Calculated properties

formula & symmetry & system & theory & remark & result \\
\hline
CoPd$_{6}$Zn & #123 & O$_{\mathrm{i}}^{×}$ center, 32-atom cell & DFT-PBEsol & doubtful & net spin moment of the cell 12.7 μB \\
orthorhombic SiS2 & Ibam & Rh substituting for Si, 10% Rh & rVV10 & - & net spin moment of the cell 1 μB; largest spin moment on one atom 0.403 μB \\
alpha-nickel(II) molybdate & #12 & Fe$_{\mathrm{Ni}}$ center (site 2 of 2), 1 in 4 & r2SCAN+rVV10 & - & net spin moment of the cell 10 μB; largest spin moment on one atom 3.557 μB \\
indium gallium zinc oxide & #160 & Au$_{\mathrm{In}}$ center, 1 in 4 & r2SCAN+rVV10 & - & net spin moment of the cell 2 μB; largest spin moment on one atom 0.906 μB \\
MgCd3S3Se & P1 & Bi substituting for Cd (next to 3 S and 1 Se), 1 in 12 & MS1 & - & net spin moment of the cell 0.998 μB; largest spin moment on one atom 0.328 μB \\
SrAl$_{2}$Te$_{4}$ & #66 & Al$_{\mathrm{Te}}^{×}$ center (site 2 of 2), 28-atom cell & DFT-PBEsol & doubtful & net spin moment of the cell 0.333 μB; largest spin moment on one atom 0.072 μB \\
BaCa2MgSi2O8 & P-3 & Ag substituting for Ca, 1 in 6 & PBEsol+D3(BJ) & - & net spin moment of the cell 0.998 μB; largest spin moment on one atom 0.341 μB \\
γ-GaSe & R3m & In substituting for Se (site 2 of 2), 1 in 14 & DFT-r2SCAN & - & net spin moment of the cell 1 μB; largest spin moment on one atom 0.118 μB \\
CaTiF6 & C2/m & Lu substituting for Ca, 1 in 4 & BEEF-vdW & - & net spin moment of the cell 1 μB; largest spin moment on one atom 0.357 μB \\
InGaO$_{3}$ II & - & Ni$_{\mathrm{In}}$ center, 1 in 6 & DFT-PBEsol & - & net spin moment of the cell 1 μB; largest spin moment on one atom 0.744 μB \\
LiNbO3-type ZnTiO3 & R3c & Ta substituting for Ti, 1 in 14 & BEEF-vdW & - & net spin moment of the cell 0.999 μB; largest spin moment on one atom 0.139 μB \\
Ca$_{3}$RuO$_{6}$ & #148 & N$_{\mathrm{O}}$ center (site 2 of 2), 1 in 24 & r2SCAN+rVV10 & - & net spin moment of the cell 7 μB; largest spin moment on one atom 1.324 μB \\
SnBr2 & P63/m & neutral Sn-on-Br antisite (2-fold site), 36-atom cell & TASK & - & net spin moment of the cell 1 μB; largest spin moment on one atom 0.217 μB \\
barium hydride nitride & #164 & S$_{\mathrm{N}}$ center, 1 in 9 & DFT-HSE06 & doubtful & net spin moment of the cell 0.256 μB; largest spin moment on one atom 0.006 μB \\
chalcopyrite copper indium ditelluride & - & Mo$_{\mathrm{In}}$ center, 1 in 8 & r2SCAN+rVV10 & - & net spin moment of the cell 1 μB; largest spin moment on one atom 0.867 μB \\
AgAlGeSe$_{4}$ & #82 & As$_{\mathrm{Se}}$ center, 1 in 20 & DFT-PBEsol & - & net spin moment of the cell 1 μB; largest spin moment on one atom 0.278 μB \\
CaMnC2O6 & R-3 & Fe substituting for Mn, 1 in 4 & DFT-PBEsol & - & net spin moment of the cell 19 μB; largest spin moment on one atom 4.477 μB \\
ZnHfN2 & I-42d & neutral Hf-on-Zn antisite, 32-atom cell & DFT-PBEsol & doubtful: the moment doesn't fit the electron count, so bands are partly filled on this k-mesh & net spin moment of the cell 1.053 μB; largest spin moment on one atom 0.069 μB \\
zinc-blende magnesium selenide & - & Hf$_{\mathrm{Mg}}$ center, 1 in 27 & DFT (LDA) & doubtful: the moment doesn't fit the electron count, so bands are partly filled on this k-mesh & net spin moment of the cell 1.736 μB; largest spin moment on one atom 0.823 μB \\
pyrochlore gadolinium titanate & - & Ta$_{\mathrm{Ti}}$ center, 1 in 8 & DFT-PBEsol & doubtful & net spin moment of the cell 55.21 μB; largest spin moment on one atom 6.813 μB \\
Cs$_{2}$Pd$_{2}$CoS$_{4}$ & #69 & V$_{\mathrm{Co}}^{×}$ center, 36-atom cell & r2SCAN+rVV10 & - & net spin moment of the cell 5 μB; largest spin moment on one atom 1.700 μB \\
Al3B5N5P3 & P1 & neutral P vacancy (next to 4 B), 32-atom cell & DFT (LDA) & - & net spin moment of the cell 1 μB; largest spin moment on one atom 0.528 μB \\
Cd$_{2}$HgS$_{3}$ & #1 & Cu$_{\mathrm{Cd}}$ center (site 2 of 3), 1 in 12 & DFT-r2SCAN & doubtful: the moment doesn't fit the electron count, so bands are partly filled on this k-mesh & net spin moment of the cell 0.833 μB; largest spin moment on one atom 0.292 μB \\
Hf$_{4}$Cr$_{3}$C$_{2}$N$_{5}$ & #160 & S$_{\mathrm{N}}$ center (site 1 of 5), 20% S & DFT-HSE06 & - & net spin moment of the cell 8.023 μB; largest spin moment on one atom 2.737 μB \\
Ti3VO8 & P2/m & Cl substituting for O (site 4 of 4), 1 in 32 & LDA+U & - & net spin moment of the cell 5 μB; largest spin moment on one atom 1.814 μB \\
In$_{2}$Ti$_{2}$O$_{7}$ & #12 & H$_{\mathrm{O}}$ center (2-fold site), 1 in 21 & SOGGA11 & - & net spin moment of the cell 1 μB; largest spin moment on one atom 0.327 μB \\
GaAl4P4As & I-4 & neutral Ga-on-P antisite, 40-atom cell & WC & - & net spin moment of the cell 2 μB; largest spin moment on one atom 0.243 μB \\
Ba$_{3}$Mg$_{2}$Cu$_{2}$Sb$_{4}$ & #164 & Sn$_{\mathrm{Sb}}$ center (4-fold site), 1 in 16 & DFT-r2SCAN & doubtful: the moment doesn't fit the electron count, so bands are partly filled on this k-mesh & net spin moment of the cell 0.555 μB; largest spin moment on one atom 0.117 μB \\
KCaAs & #129 & V$_{\mathrm{K}}^{×}$ center, 24-atom cell & DFT-PBEsol & - & net spin moment of the cell 0.994 μB; largest spin moment on one atom 0.171 μB \\
CaAuP & #194 & Sn$_{\mathrm{P}}$ center, 1 in 8 & DFT-PBEsol & doubtful & net spin moment of the cell 0.359 μB; largest spin moment on one atom 0.040 μB \\
YTiSi2O7 & C2 & H substituting for O (site 2 of 4), 14.3% H & mBJ & - & net spin moment of the cell 2 μB; largest spin moment on one atom 1.672 μB \\
Ga6Al2AsSb7 & P3m1 & neutral Al vacancy (site 2 of 2), 48-atom cell & DFT-PBEsol & doubtful & net spin moment of the cell 0.362 μB; largest spin moment on one atom 0.043 μB \\